PbThTe3 (space group P2_1/m) was studied in HSE06 hybrid DFT, where its theoretical lowest direct bandgap equals 1.14 eV, its theoretical energy gap including spin-orbit interaction equals 0.84 eV and its theoretical direct gap E_g,dir with spin-orbit coupling included equals 0.98 eV.
Within r2SCAN+rVV10, Sc5SnBi4 (space group I4/m) is found to have a formation energy of -0.78 eV/atom.